First-principles data

α-Al$_{2}$O$_{3}$ (space group R-3c), Rh incorporated on the Al sublattice, charge 0, atom: O with 3 Al at 1.85 to 2.01 Å and 1 Rh at 2.02 Å, 2.0 Å from the defect; DFT (r2SCAN); net Bader charge on O in the ground state -1.48 e; change in O Bader charge relative to the perfect crystal 0.19 e
CH$_{3}$-functionalized α-cristobalite SiO$_{2}$(101) with 4.9 Si–CH$_{3}$ sites/nm², O atom (bonded to C and Si of the surface) of reacted atomic O (turned into CH3O (with CH3 from the slab, on Si)), areal coverage of 0.61 per square nanometer; r2SCAN on r2SCAN+rVV10 geometries (remark: other products may be lower); O Bader charge (ground state) -1.40 e; Bader charge on O in the core-hole state, including the charge of the hole -0.78 e; increase in the adsorbate's Bader electron population with the core hole (an overestimate of the charge transfer) 0.39
m-ZrO$_{2}$, Cl incorporated on the O sublattice, net charge +1, at the O lattice position having 3 Zr atoms 2.05 to 2.16 Å away; DFT (r2SCAN); net Bader charge of one oxygen atom located 3.9 Å from the centre of the defect -1.35 e; net Bader charge of one oxygen atom located 4.0 Å from the centre of the defect -1.35 e; net Bader charge of one oxygen atom located 4.3 Å from the centre of the defect -1.34 e; net Bader charge of one oxygen atom located 4.4 Å from the centre of the defect -1.34 e; net Bader charge of one oxygen atom located 4.5 Å from the centre of the defect -1.34 e
m-HfO$_{2}$, interstitial Au, q = +1; DFT (r2SCAN); net Bader charge of one oxygen atom located 4.5 Å from the centre of the defect -1.34 e
InGaZnO$_{4}$ (space group P2/m), vacancy on the O sublattice, Ga and Zn ordered in rows, charge +2, on the O site with 1 Ga at 1.94 Å and 3 In at 2.21 to 2.23 Å, atom: O with 2 Ga at 1.89 to 1.90 Å and 2 Zn at 2.06 Å, 4.1 Å from the defect; DFT (r2SCAN); net Bader charge on O in the ground state -1.30 e; change in O Bader charge relative to the perfect crystal 0.00 e